Simulation summary

A freestanding sheet of Bi4Sb2TeS8 was studied in PBEsol, where its electron affinity (EA) equals 5.2 eV.
Within PBE, a neutral Na vacancy (site 3 of 3) in Na5AgF6 [P2/m] (24-atom cell, from the pure elements) is found to have a defect formation enthalpy ΔH_f of 4.1 eV.